{"compound": "wurtzite AlN", "space_group": "P63mc", "system": "C on Al's site, charge 0, spin 1/2, about Cs symmetry, nucleus: Al with 4 N at 1.87 to 1.94 Å, 2.76 Å from the atom with the most spin, mean of 2 alike", "method": "PBEsol on HSE06 geometries", "remark": "the sign means little, as η is near 1", "quadrupole coupling constant C_Q(²⁷Al) [MHz]": -3.96}